r2SCAN+rVV10 gives the reaction As-Se + H2O → As-OH + H-Se of one molecule with one As-Se bond in amorphous As2Se3 (at one 2.52 Å bond picked for a low transition state, with the attacked As bonded to 3 Se, and the leaving Se to 2 As at an angle of 87° to the bond) (remark: barely checked against measurements; a learned potential made the glass; probably about 0.2 eV too low, to judge by coupled cluster on molecules) an ETS − E(lowest state of the molecule beside the bond) of 0.65 eV. rev-vdW-DF2//r2SCAN+rVV10 gives the reaction Ru(dmbd)(CO)2* + H2 → Ru(dmbd)(CO)2(H2) (which leaves the surface) on amorphous TiO2 (4.1 OH/nm²) after the reaction Ru(dmbd)(CO)3 → Ru(dmbd)(CO)2* + CO (simulation cell cross-section 1.46 nm²) (remark: not checked against measurements; one patch of a glass that a learned potential made) an activation energy from the adsorbed state of 0.62 eV, an apparent activation energy relative to the separated reactants of 0.43 eV, a reaction energy to the adsorbed products, relative to the separated reactants of -0.11 eV, an E(separated products) − E(separated reactants) of 0.48 eV and a reaction energy for desorption of the gaseous product of 0.59 eV. RPBE//r2SCAN+rVV10 predicts that the reaction Mo(MeCp)(CO)2(NO) → O* + C8H7MoNO2* (Mo(MeCp)(CO)2(NO) = dicarbonyl(methylcyclopentadienyl)(nitrosyl)molybdenum) on clean (001) surface of C54-type TiSi2 (simulation cell cross-section 1.57 nm²) (remark: r2SCAN+rVV10 missed its lab check on barriers; other bonds change too; the adsorbed molecule has a nearly broken bond; the slab has a lower form) has an activation energy from the adsorbed state of 0.16 eV. r2SCAN+rVV10 gives the reaction P(SiH3)3(g) + Cl* → P(SiH3)2* + SiH3Cl(g) (exchange with a surface group; the two bonds swap partners) at a surface Ge atom next to Si on Si(001)-(2×1)-Cl surface (periodic surface cell, 2.36 nm²) (remark: not checked against measurements) an activation barrier relative to the adsorbed state of 0.99 eV, a TS energy vs. separated reactants of 0.68 eV and a reverse barrier from the adsorbed products of 0.65 eV. r2SCAN+rVV10 gives the reaction MoO2Cl* + H2 → MoHOCl(OH)* on hydroxylated monoclinic ZrO2(-111), with 4.5 bridging OH per nm², carrying the product of O-H* + MoO2Cl2 → O-MoO2Cl* + HCl (1.33 nm² cell) (remark: not checked against measurements; the precursor's own reaction is doubtful) an activation energy from the adsorbed state of 1.72 eV, an apparent activation energy relative to the separated reactants of 1.53 eV and a reaction energy to the adsorbed products, relative to the separated reactants of 0.43 eV. RPBE//r2SCAN+rVV10 gives the reaction C5H7O2* + NH3 → Hacac + NH2* at a full inhibitor layer of acetylacetone (enol) (bound by Hacac → C5H7O2* + ½ H2; 2.5 per nm²) on Ru (0001), bare (simulation cell cross-section 1.57 nm²) (remark: r2SCAN+rVV10 missed its lab check on layers' densities and losses; a higher saddle may lie on the way) an activation energy from the adsorbed state of 0.96 eV and an apparent activation energy relative to the separated reactants of 1.28 eV. ωB97M-V//r2SCAN+rVV10 predicts that the reaction Si-H* + B2H6 → Si-B2H5* + H2 (ligand exchange on a hydrogen-ended surface) on dimerized Si(100)-(2×1), θ(H) = 1 ML, one H on every dimer atom (periodic surface cell, 1.18 nm²) (remark: not checked against measurements; other bonds change too) has an activation barrier relative to the adsorbed state of 1.51 eV, a TS energy vs. separated reactants of 1.25 eV, a reverse barrier from the adsorbed products of 1.27 eV and an energetic span of the reaction path, desorption included (largest rise from any state to a later one) of 1.53 eV. r2SCAN+rVV10 predicts that the reaction O-MoCl4* + H2O + H2O → O-MoCl3(OH)* + HCl + H2O (co-reactant's ligand exchange; following O-H* + MoCl5 → O-MoCl4* + HCl; the grafted Mo is bonded to one O of the surface) on OH-terminated α-cristobalite SiO2(101), 4.9 single SiOH/nm² (periodic surface cell, 1.63 nm²) (remark: this method missed its lab check on barriers; the saddle may be that of another motion) has an activation energy referenced to an intermediate of 0.89 eV, a TS energy vs. separated reactants of -0.81 eV, a backward barrier from an intermediate of 0.47 eV and an energetic span of the reaction path, desorption included (largest rise from any state to a later one) of 1.79 eV. HSE06-D3(BJ)//r2SCAN+rVV10 gives the reaction O-H* + Ru(EtCp)(NC4H4) → O-Ru(NC4H4)* + EtCpH (Ru(EtCp)(NC4H4) = (ethylcyclopentadienyl)(pyrrolyl)ruthenium) on amorphous HfO2 with 6.7 OH/nm² (simulation cell cross-section 1.19 nm²) (remark: r2SCAN+rVV10 missed its lab check on barriers; one patch of a glass that a learned potential made) an activation energy from the adsorbed state of 2.76 eV and an apparent activation energy relative to the separated reactants of 0.64 eV. HSE06-D3(BJ)//r2SCAN+rVV10 gives the reaction Br* + H* → HBr(g) (recombinative desorption) at two neighbouring atoms of a step's edge (C-Br and C-H) on otherwise H-covered 4H-SiC(0001) with bilayer steps (2.62 nm² cell) (remark: r2SCAN+rVV10 missed its lab check on barriers; a spin crossing wasn't calculated; no saddle was found) an activation energy Ea of 3.42 eV. optB88-vdW//r2SCAN+rVV10 predicts that the reaction C2H5S* → C2H5* + S* at a full inhibitor layer of ethanethiol (bound by EtSH → C2H5S* + ½ H2; 5.9 per nm²) on Mo (110), bare (simulation cell cross-section 1.54 nm²) (remark: r2SCAN+rVV10 missed its lab check on layers' densities and losses) has a reaction barrier of 0.65 eV. HSE06-D3(BJ)//r2SCAN+rVV10 predicts that the etch step HBr(g) → Br (on 1 In) + H (on 1 As) (HBr splitting its H-Br bond, starting over In and As) on pristine InAs(110) surface (1.57 nm^2 surface supercell) (remark: not checked against measurements) has an activation barrier relative to the adsorbed state of 0.24 eV, an ETS relative to the separated reactants of -0.21 eV, an energy barrier for the back reaction of 1.30 eV and an overall barrier (largest rise from any state to a later one) of 0.24 eV. rev-vdW-DF2//r2SCAN+rVV10 gives the reaction BH3(g) → BH2* + H* (dissociative adsorption) at the two atoms of one dimer (bare Si and bare Si) on clean Si(001)-2×1 with a single Sn atom at the nearest non-bonded equivalent surface site (periodic surface cell, 2.36 nm²) (remark: r2SCAN+rVV10 missed its lab check on barriers) an activation barrier relative to the adsorbed state of 0.09 eV, a TS energy vs. separated reactants of -1.85 eV and an activation energy for the back reaction of 0.03 eV. r2SCAN+rVV10 gives the reaction C3H8Cl2NSi* + H* → C3H9Cl2NSi at a full inhibitor layer of trichloro(propyl)silane (bound by Si(nPr)Cl3 + H* → SiC3H7Cl2* + HCl; 2.6 per nm²) on amorphous Si3N4 with surface densities of 4.3 NH2 and 4.3 NH per nm² (simulation cell cross-section 1.16 nm²) (remark: this method missed its lab check on layers' densities and losses; its edge-sharing tetrahedra may be unusually reactive; one patch of a glass that a learned potential made; the slab has a lower form) a reaction barrier of 2.75 eV. r2SCAN+rVV10 gives the reaction Si2H6(g) + H* → Si2H5* + H2(g) (exchange with a surface group; the molecule's Si atom gives one of its own H atoms to the leaving group, and takes the surface's) at a surface Ge atom on H-covered Ge(111) (1.25 nm² cell) (remark: not checked against measurements) an activation barrier relative to the adsorbed state of 2.13 eV, a TS energy vs. separated reactants of 1.93 eV, a reverse barrier from the adsorbed products of 2.39 eV and an energetic span of the reaction path, desorption included (largest rise from any state to a later one) of 2.13 eV. r2SCAN+rVV10 gives the etch step *AlF2 + *F → AlF3(g) (the Al is an adatom, and takes F from the terrace) on (110) RuAl with 4.0 F nm⁻² on its terrace (1.00 nm^2 surface supercell) (remark: not checked against measurements; r2SCAN+rVV10's magnetism here may be an artefact) an energy barrier of 0.48 eV, a reverse barrier from the adsorbed products of 0.57 eV and an effective barrier including desorption, defined as the largest rise from any state to a later state of 1.79 eV. HSE06-D3(BJ)//r2SCAN+rVV10 gives the reaction Ga(CH3)3(g) → Ga(CH3)2* + CH3* (dissociative adsorption) at two atoms of one trimer (bare As and bare As) on bare GaAs(111)B-(2×2) (periodic surface cell, 1.66 nm²) (remark: r2SCAN+rVV10 missed its lab check on barriers) an activation barrier relative to the adsorbed state of 1.49 eV, a TS energy vs. separated reactants of 0.78 eV and an overall energy barrier (largest rise from any state to a later one) of 1.49 eV. optB88-vdW//r2SCAN+rVV10 predicts that the reaction O-H* + Si3H8 → O-SiH2(SiH3)* + SiH4 on amorphous Al2O3 with 7.2 OH/nm² (simulation cell cross-section 1.11 nm²) (remark: r2SCAN+rVV10 missed its lab check on barriers; a higher saddle may lie on the way; includes a surface proton's move; one patch of a glass that a learned potential made; other bonds change too; the slab has a lower form) has an activation energy from the adsorbed state of 1.14 eV. r2SCAN+rVV10 gives the ligand transfer F* + Hacac → acac* + HF, which hands acac to a top Y atom (originally bonded to 8 F) on YF3(010) (1.66 nm² cell) (remark: this method missed its lab check on barriers) an activation barrier relative to the adsorbed state of 0.57 eV, an ETS relative to the separated reactants of -0.80 eV, a reverse barrier from the adsorbed products of 0.16 eV and an effective barrier including desorption, defined as the largest rise from any state to a later state of 1.34 eV. optB88-vdW//r2SCAN+rVV10 gives the reaction OctSH → C8H17S* + H* (by S-H scission, on the surface's metal atoms; OctSH = 1-octanethiol) on bare TiN(100) (1.78 nm² cell) (remark: r2SCAN+rVV10 missed its lab check on barriers; a structure isn't fully relaxed; crowded by its periodic images) an activation energy from the adsorbed state of 0.69 eV and an apparent activation energy relative to the separated reactants of -0.87 eV. rev-vdW-DF2//r2SCAN+rVV10 gives the reaction BuSH → SBu* + H* (by S-H scission; BuSH = butanethiol) on Pt (111), bare (simulation cell cross-section 1.07 nm²) (remark: r2SCAN+rVV10 missed its lab check on barriers; its electronic state is in doubt) an activation energy from the adsorbed state of 0.19 eV and an apparent activation energy relative to the separated reactants of -1.48 eV. r2SCAN on r2SCAN+rVV10 geometries gives the reaction Si-O + HF → Si-F + H-O of one molecule with one Si-O bond in amorphous-phase Hf2Si2O5N2 (via the lowest-energy TS located among the bonds studied) (remark: barely checked against measurements; a learned potential made the glass; probably about 0.2 eV too low, to judge by coupled cluster on molecules; the search is unsure in glasses with a metal; the molecule may have easier ways to react; the attacked bond doesn't fully break; includes the molecule's move from another atom, where it may react more easily) an ETS − E(lowest state of the molecule beside the bond) of 0.06 eV. optB88-vdW//r2SCAN+rVV10 gives the reaction butanal → C4H7O* + H* (as an enolate) on amorphous WO3 with 4.1 OH per nm² (a model of tungsten's native oxide) (1.46 nm² cell) (remark: r2SCAN+rVV10 missed its lab check on barriers; a lower path may exist; one patch of a glass that a learned potential made) an activation energy from the adsorbed state of 1.35 eV and an apparent activation energy relative to the separated reactants of 0.18 eV. optB88-vdW//r2SCAN+rVV10 predicts that the reaction O-H* + Hf(NMe2)4 → O-Hf(NMe2)3* + HNMe2 (Hf(NMe2)4 = tetrakis(dimethylamido)hafnium) on disordered RuO2 layer on Ru(0001), with 3.8 OH per nm² (a model of ruthenium's native oxide) (1.57 nm² cell) (remark: r2SCAN+rVV10 missed its lab check on barriers; a structure isn't fully relaxed; includes a change of the surface's moments; includes a rearrangement of the surface; its electronic state is in doubt; one patch of a glass that a learned potential made) has an activation energy from the adsorbed state of 0.17 eV.